According to PBE+D3(BJ), Br3Cl3Hf2 (Cm, no. 8) ((001) in-plane biaxial strain of +2%) has an electronic DOS in a window of about ±0.2 eV centered on the Fermi energy of 0.704 states/eV per atom, a strain energy of 4.785 meV/atom and a mean in-plane stress (negative in compression) of 1.461 GPa.